## a-Si:H with 10 at.% H (H<sub>12</sub>Si<sub>108</sub> model), one CO molecule, lowest-energy solute site in one amorphous cell, centred 2.5 Å from the nearest atom of the solute-free host, minimum solute–host separation r(O–H) = 2.53 Å
r2SCAN+rVV10 results
remark: not checked against measurements; a learned potential made the glass; for the intact gas, which may also react with the glass
E(host + dissolved gas) − E(host) − E(free gas): -0.23 eV
zero-point energy correction to the solution energy: 0.03 eV

## organosilicate glass (SiCOH) with one methyl group to three Si (modelled as Si30C10O55H30), one N2 molecule, at one cell's lowest site, centred 2.81 Å from the nearest atom of the undisturbed glass, closest contact N to H 2.88 Å
PBE0-D3(BJ) on r2SCAN+rVV10 geometries results
remark: not checked against measurements; the glass is a bond-switching model
E(host + dissolved gas) − E(host) − E(free gas): -0.23 eV

## nickel monosilicide (Pnma), Cu atom occupying a Ni lattice site (CuNi), Δμ<sub>i</sub> ≤ 0 and vacancy E<sub>f</sub> ≥ 0 as the only bounds on the rich limits, no limits from other compounds
r2SCAN results
remark: not checked against measurements
Cu impurity formation energy in the Ni-rich limit, referenced to bulk Cu: 1.36 eV
Cu impurity formation energy in the Si-rich limit, referenced to bulk Cu: 0.42 eV

## IrAl (Pm-3m), P bound to the Al vacancy, P adjacent to 8 Ir and 6 Al, including the cost of creating the vacancy, PH<sub>3</sub> as P source with H<sub>2</sub> as by-product, elemental reservoir for the removed Al
r2SCAN+rVV10 on rescaled r2SCAN geometries results
remark: not checked against measurements; the real crystal is probably full of vacancies, unlike this ideal one
E<sub>sol</sub> (no ZPE): 3.77 eV
energy of dissolution (r2SCAN ZPVE included): 3.56 eV

## molybdenum mononitride (Pnma), Ru atom occupying a Mo lattice site (RuMo)
optB86b-vdW on r2SCAN geometries results
remark: not checked against measurements; the perfect host can distort, which makes this less sure
defect formation energy of dissolved Ru, chemical potentials fixed by bulk Ru and bulk Mo: 1.88 eV

## BPSG with an atomic ratio B:P:Si = 3:2:14 (modeled as Si<sub>28</sub>B<sub>6</sub>P<sub>4</sub>O<sub>75</sub>), one HCl molecule, lowest-energy solute site in one amorphous cell, centred 3.12 Å from the nearest atom of the solute-free host, minimum solute–host separation r(H–O) = 1.72 Å
PBE0-D3(BJ) on r2SCAN+rVV10 geometries results
remark: not checked against measurements; the glass is a bond-switching model; for the intact gas, which may also react with the glass
E(host + dissolved gas) − E(host) − E(free gas): -0.55 eV

## Nb2N (P-31m), Si on Nb's site, rich limits set by the pure elements or spontaneous vacancies, ignoring other compounds
r2SCAN results
remark: not checked against measurements
Si impurity formation energy in the Nb-rich limit, referenced to bulk Si: 2.81 eV
Si impurity formation energy in the N-rich limit, referenced to bulk Si: 1.23 eV

## V2AlC (P63/mmc), interstitial Cu
RPBE on r2SCAN geometries results
remark: not checked against measurements
E<sub>sol</sub>(Cu) vs. bulk Cu: 2.06 eV

## an extra Ru atom in hydrogenated amorphous silicon carbonitride (SiCN:H) with 21% H, charge +4, Fermi level at mid-gap, mean over cells' lowest sites
HSE06 on r2SCAN geometries results
remark: not checked against measurements; the glass is a bond-switching model; an electronic state is unsure; the guest binds to a flaw of the glass in some cells; the glass settled further in some cells; charge or spin leaves the guest in some cells
solution energy relative to a free ruthenium atom: 2.29 eV

## molybdenum interstitial in amorphous TaC, optimized from starting points in the largest free-volume pockets, avg. over sites
r2SCAN results
remark: not checked against measurements; a learned potential made the glass; the glass settled further at some sites
insertion energy relative to bulk Mo: -0.38 eV

## zirconium(III) nitride (Fm-3m), Ru atom occupying a N lattice site (RuN), Δμ<sub>i</sub> ≤ 0 and vacancy E<sub>f</sub> ≥ 0 as the only bounds on the rich limits, no limits from other compounds
PBEsol on r2SCAN geometries results
remark: not checked against measurements
Ru impurity formation energy in the Zr-rich limit, referenced to bulk Ru: 3.95 eV
Ru impurity formation energy in the N-rich limit, referenced to bulk Ru: 6.93 eV

## TaSi2 (P6222), Zn on Ta's site
PBEsol on r2SCAN geometries results
remark: not checked against measurements
defect formation energy of dissolved Zn, chemical potentials fixed by bulk Zn and bulk Ta: 3.59 eV

## titanium(III) nitride (Fm-3m), Si atom occupying a N lattice site (SiN)
PBEsol on r2SCAN geometries results
remark: not checked against measurements
defect formation energy of dissolved Si, chemical potentials set by bulk Si and N<sub>2</sub>: 6.75 eV

## one Mo interstitial in phosphorus-doped silica glass with one P per eight Si, charge +2, Fermi level at the gap centre, ⟨lowest-energy site⟩ averaged over the simulation cells
r2SCAN results
remark: not checked against measurements; the glass is a bond-switching model
insertion energy relative to bulk Mo: 4.26 eV
solution energy relative to a free molybdenum atom: -1.35 eV

## RhSi (Pnma), N trapped at a vacancy of Si, N next to 2 Si and 3 Rh, including the vacancy's formation, N taken from NH3 with release of H2, removed Si referred to the pure element
PBEsol on rescaled r2SCAN geometries results
remark: not checked against measurements
E<sub>sol</sub> (no ZPE): 5.39 eV
energy of dissolution (r2SCAN ZPVE included): 4.95 eV

## fluorinated silica glass (SiOF) at 7 at.% F (simulated as Si<sub>36</sub>F<sub>8</sub>O<sub>68</sub>), one Xe atom, lowest-energy solute site in one amorphous cell, centred 3.01 Å from the nearest atom of the solute-free host, minimum solute–host separation r(Xe–F) = 3.14 Å
PBE0-D3(BJ) on r2SCAN+rVV10 geometries results
remark: not checked against measurements; the glass is a bond-switching model
E(host + dissolved gas) − E(host) − E(free gas): -0.29 eV

## porous methylated silica glass (SiCOH) containing two CH3 groups per three Si (modeled by Si<sub>27</sub>C<sub>18</sub>O<sub>45</sub>H<sub>54</sub>), one Kr atom, lowest-energy solute site in one amorphous cell, centred 3.05 Å from the nearest atom of the solute-free host, minimum solute–host separation r(Kr–H) = 3.11 Å
rev-vdW-DF2 on r2SCAN+rVV10 geometries results
remark: not checked against measurements; the glass is a bond-switching model
E(host + dissolved gas) − E(host) − E(free gas): -0.22 eV

## dimolybdenum nitride (I4<sub>1</sub>/amd), Ag atom occupying a Mo lattice site (AgMo), Δμ<sub>i</sub> ≤ 0 and vacancy E<sub>f</sub> ≥ 0 as the only bounds on the rich limits, no limits from other compounds
r2SCAN results
remark: not checked against measurements; the host's order may not be its lowest; the perfect host can distort, which makes this less sure; may not be converged with the cell's size
Ag impurity formation energy in the Mo-rich limit, referenced to bulk Ag: 1.05 eV
Ag impurity formation energy in the N-rich limit, referenced to bulk Ag: 1.03 eV

## ruthenium interstitial in amorphous Al<sub>3</sub>O<sub>3</sub>N, charge +4, Fermi level at the gap centre, ⟨lowest-energy site⟩ averaged over the simulation cells
r2SCAN results
remark: not checked against measurements; a learned potential made the glass
insertion energy relative to bulk Ru: 6.87 eV
solution energy relative to a free ruthenium atom: 0.60 eV

## aluminum interstitial in amorphous CaMgSi<sub>2</sub>O<sub>6</sub>, charge +2, Fermi level at the gap centre, ⟨lowest-energy site⟩ averaged over the simulation cells
DD-PBE0 on r2SCAN geometries results
remark: not checked against measurements; a learned potential made the glass; charge or spin leaves the guest in some cells
solution energy relative to a free aluminum atom: -5.15 eV

## Ta<sub>4</sub>N<sub>3</sub> (I4/mmm), Al atom occupying a N lattice site (AlN), ordered alloy, ground-state site among the inequivalent ones
optB86b-vdW on r2SCAN geometries results
remark: not checked against measurements
defect formation energy of dissolved Al, chemical potentials set by bulk Al and N<sub>2</sub>: 7.68 eV

## pentatitanium trisilicide (P6<sub>3</sub>/mcm), Li atom occupying a Ti lattice site (LiTi), energetically preferred inequivalent site, rich-limit μ set by the bulk elements or by vacancies forming spontaneously, secondary compounds excluded
PBEsol on r2SCAN geometries results
remark: not checked against measurements
Li impurity formation energy in the Ti-rich limit, referenced to bulk Li: 1.56 eV
Li impurity formation energy in the Si-rich limit, referenced to bulk Li: 0.22 eV

## non-crystalline AlN, one Ne atom, lowest-energy solute site in one amorphous cell, centred 1.57 Å from the nearest atom of the solute-free host, minimum solute–host separation r(Ne–Al) = 2.26 Å
PBE0-D3(BJ) on r2SCAN+rVV10 geometries results
remark: not checked against measurements; a learned potential made the glass; bonds of the glass change; counted from a lower form of the glass
E(host + dissolved gas) − E(host) − E(free gas): 1.33 eV

## added ruthenium atom in amorphous SiO<sub>2</sub> with OH/Si = 1/6, charge +2, Fermi level at the gap centre, ⟨lowest-energy site⟩ averaged over the simulation cells
HSE06 on r2SCAN geometries results
remark: not checked against measurements; the glass is a bond-switching model
solution energy relative to a free ruthenium atom: -0.88 eV